{"compound": "monoclinic Zn3AsBr3", "space_group": "Pm", "method": "GGA-PBEsol", "E_form [eV/atom]": -0.68}
{"compound": "orthorhombic LaNiO3", "space_group": "Imma", "method": "LDA", "remark": "doubtful: it includes the strain energy of another functional's geometry", "E_form [eV/atom]": -2.58}
{"compound": "rhombohedral GeHgSe2", "space_group": "R3m", "method": "TPSS", "remark": "doubtful: it includes the strain energy of another functional's geometry", "E_form [eV/atom]": -0.03}
{"compound": "tetragonal HfCoGe2", "space_group": "P4/nmm", "method": "mBEEF", "remark": "doubtful: it includes the strain energy of another functional's geometry", "E_form [eV/atom]": -0.51}
{"compound": "trigonal Pb2TeCl2", "space_group": "P-3m1", "method": "GGA-PBEsol", "E_form [eV/atom]": -0.82}
{"compound": "cubic TiZrMoIr", "space_group": "F-43m", "method": "GGA-PBEsol", "E_form [eV/atom]": -0.54}
{"compound": "tetragonal Au5Cu4", "space_group": "I4/mmm", "method": "SG4", "E_form [eV/atom]": -0.04}
{"compound": "trigonal SbAl3As4", "space_group": "P3m1", "method": "rev-vdW-DF2", "E_form [eV/atom]": -0.22}
{"compound": "orthorhombic Ga2AlP2As", "space_group": "Imm2", "method": "GGA-PBEsol", "E_form [eV/atom]": -0.42}
{"compound": "KO", "space_group": "P63/mmc", "method": "HSE", "remark": "doubtful: it includes the strain energy of another functional's geometry", "E_form [eV/atom]": -1.01, "experiment": "K2O2 (orthorhombic, Cmce): formation enthalpy = -495.8 kJ/mol (298 K)"}
{"compound": "orthorhombic TaW4Ru", "space_group": "Cmm2", "method": "SCAN", "remark": "doubtful: it includes the strain energy of another functional's geometry", "E_form [eV/atom]": 0.03}
{"compound": "orthorhombic Sr2AgAuCu2Si4", "space_group": "C222", "method": "r²SCAN", "E_form [eV/atom]": -0.38}
{"compound": "orthorhombic Ta2NbAsB2", "space_group": "Amm2", "method": "r2SCAN+D3(BJ)", "E_form [eV/atom]": -0.08}
{"compound": "trigonal Cu2HfAs2", "space_group": "P-3m1", "method": "LDA", "E_form [eV/atom]": -0.42}
{"compound": "monoclinic TaNb2Mo3Al2", "space_group": "C2", "method": "HSE", "E_form [eV/atom]": -0.26}
{"compound": "NbCu2", "space_group": "I4/mmm", "method": "rMS-RPBEl", "E_form [eV/atom]": 0.06}
{"compound": "tetragonal Y6Pd2LiZn3", "space_group": "I4mm", "method": "GGA-PBEsol", "E_form [eV/atom]": -0.47}
{"compound": "monoclinic ordered ZnGaSnSb2.5P0.5", "space_group": "C2", "method": "HSE", "E_form [eV/atom]": -0.13}
{"compound": "rhombohedral ordered Mg0.2Cd0.8S", "space_group": "R3m", "method": "PET-OMAD-S (machine-learned potential)", "E_form [eV/atom]": -0.79}
{"compound": "HfAg5", "space_group": "P4/mmm", "method": "r2SCAN+rVV10", "remark": "doubtful: it includes the strain energy of another functional's geometry", "E_form [eV/atom]": 0.04}
{"compound": "cubic Cs2NaWF6", "space_group": "Fm-3m", "method": "LDA", "remark": "doubtful: it includes the strain energy of another functional's geometry", "E_form [eV/atom]": -2.58}
{"compound": "K2PbSe2", "space_group": "P-3m1", "method": "GGA-PBEsol", "E_form [eV/atom]": -0.78}
{"compound": "triclinic Zr3PtS4Se2Te2", "space_group": "P1", "method": "PET-OMat-S+D3(BJ) (machine-learned potential)", "E_form [eV/atom]": -1.10}
{"compound": "trigonal Rb2LiAlF6", "space_group": "P-3m1", "method": "AM05", "E_form [eV/atom]": -3.20}